First-principles data

Crystal & Symmetry & Theory & Result \\
\hline
AlCuGaLa & R3m, no. 160 & r2SCAN & σ$_{abs}$/V for a small spherical nanoparticle in water at λ = 400–700 nm 16 μm²/μm³; σ$_{abs}$/V for a small spherical nanoparticle in water at λ = 700–1350 nm 8.0 μm²/μm³ \\
CaMgAu4Sn2 & R-3m & r2SCAN & σ$_{abs}$/V for a small spherical nanoparticle in water at λ = 400–700 nm 16 μm²/μm³; σ$_{abs}$/V for a small spherical nanoparticle in water at λ = 700–1350 nm 3.4 μm²/μm³ \\
AgC$_{2}$La$_{2}$ & C2/c, no. 15 & r2SCAN & ε′(633 nm) -1.2; ε″(633 nm) 13 \\
GaInPd$_{2}$Sr & P4/nmm, no. 129 & r2SCAN & electron occupation of the 4d subshell per palladium atom 9.4; normalized first moment of the occupied Pd 4d projected density of states about E$_{F}$ -3.19 eV; electron occupation of the 5s subshell per indium atom 1.2; normalized first moment of the occupied In 5s projected density of states about E$_{F}$ -5.58 eV; electron occupation of the 5p subshell per indium atom 2.2; normalized first moment of the occupied In 5p projected density of states about E$_{F}$ -2.80 eV \\